Calculated properties

Calculations on the recoil ejection of SiI from the surface of slab of Si(100)-(2×1) with each dimer atom capped by one H and 3.4 caps per nm² subsequently exchanged for I (kick along the outward normal to the group SiI as a whole, which has 3 Si-Si bonds to the surface and whose Si lies 2.27 Å below the highest atom, 1.18 nm² cell at 0 K, one trajectory after a recoil of 31.27 eV, the departing fragment being the kicked atoms with any ligands that hung on them, less any that have broken away) with r2SCAN molecular dynamics yield a vertical rise of the escaping fragment at 8.52 fs of 0.53 angstrom, a vertical rise of the escaping fragment at 17.23 fs of 1.05 angstrom, a vertical rise of the escaping fragment at 26.04 fs of 1.57 angstrom, a vertical rise of the escaping fragment at 34.98 fs of 2.07 angstrom, a vertical rise of the escaping fragment at 44.04 fs of 2.56 angstrom and a vertical rise of the escaping fragment at 53.25 fs of 3.06 angstrom.

Calculations on the reaction Ir(C2H4)2(acac)* → Ir(C2H4)(acac)* + C2H4* on Ir(211) precovered with 1.6 acac per nm² (1.82 nm² cell, acac: acetylacetonate) with harmonic transition-state theory on optB88-vdW//rev-vdW-DF2 (remark: the same calculation in rev-vdW-DF2 missed its lab check on clean surfaces' barriers; the layer has a lower arrangement that the search missed; the barrier may be too high, as the path starts above the reactants' lowest state; the layer rearranges into a higher form than its reference, and a lower one may exist; the search may have missed a lower arrangement of the layer; DFT didn't follow the whole path; may be too fast, as any rise to the separated fragments isn't counted) yield a log10 kf(200 °C) in s⁻¹ of 6.3, a log10 kf(300 °C) in s⁻¹ of 7.4, a log10 kf(400 °C) in s⁻¹ of 8.1 and a base-10 logarithm of the reaction probability per incident gas molecule at 300 °C, if not blocked by the layer of 0.0.

With r2SCAN+rVV10, we obtain for a short-circuited TiN(111)/Al₀.₆₇Sc₀.₃₃N(0001)/TiN(111) capacitor with a wurtzite film and Ti-terminated electrodes (8 cation planes thick, ordered alloy with zigzag chains of the rarer cation, rock-salt TiN strained to fit the film, single domain, with Al in place of the metal of the electrode's first plane at its top interface) (remark: not checked against measurements; the electrode is strained by up to 5.6%; an interface reacted; such voltages were far off in lab checks, mostly with the wrong sign) a built-in bias from the top-minus-bottom electron barrier difference at zero electric displacement of -0.08 V.

With binary-encounter-Bethe (BEB) theory on G0W0 levels//ωB97X-D3(BJ), we obtain for gaseous NbPhCl4 (name: tetrachloro(phenyl)niobium) (remark: not checked against measurements) a peak total electron-impact ionisation cross-section of 32.2 Å² and an incident electron energy at maximum ionization cross section of 70 eV.